Simulation summary

Task: estimate the PBE result for Ag<sub>3</sub>Bi<sub>2</sub>S<sub>6</sub>Sb (P-3m1) (remark: doubtful: the gap is so narrow that the bands may be inverted).
Answer: hole mass (harmonic mean over directions) 0.292 m_e

Task: estimate the MACE-MPA-0 (machine-learned potential) result for zinc blende ClCu (F-43m) (uniaxial ε_[001] = +2%, ε<sub>⊥</sub> = 0).
Answer: energy relative to the unstrained cell 1.106 meV/atom and uniaxial stress, positive in tension 0.886 GPa

Q: What does PBE give for HfO<sub>8</sub>Si<sub>2</sub>Sn (I-4m2) (biaxially strained by +3% in the (110) plane)?
A: The mean in-plane stress, positive in tension is 8.533 GPa.

Q: What does SevenNet-l3i5 (machine-learned potential) give for AgAl<sub>3</sub>Sn (Cm) (at 10 GPa) (remark: doubtful)?
A: The volume is 17.3 Å³/atom.